First-principles data

## fivefold-coordinated site on ScF₃(100), reaction Sc(Me2amd)2* + F* → Sc vacancy + ScF(Me2amd)2(g) (Me2amd = N,N'-dimethylacetamidinate) at a top Sc atom (originally bonded to 5 F), 1.62 nm² cell
RPBE//r²SCAN+rVV10 results
remark: not checked against measurements; a state may be metastable; crowded by its periodic images; the vacancy's form may be peculiar to r2SCAN+rVV10
energy required for desorption of the etch product: 2.26 eV

## NiCl₂(101̄4) surface, reaction Ni(DME)* + 2 Cl* → Ni vacancy + NiCl2(DME)(g) (DME = 1,2-dimethoxyethane) at a top Ni atom (originally bonded to 5 Cl), 1.44 nm² cell
r²SCAN+rVV10 results
remark: not checked against measurements
energy required for desorption of the etch product: 3.19 eV